formula  space group  system  method  remark  result
BaMg$_{5}$Ga$_{2}$  Immm  (100) face, 11.2 Å thick  r²SCAN+SOC  -  E$_{vac}$ − E$_{F}$ 3.37 eV
ZrMoGe  Pnma  (001) face, 12.4 Å thick  HSE06  doubtful: it includes the strain energy of another functional's geometry  surface energy σ 2.43 J/m²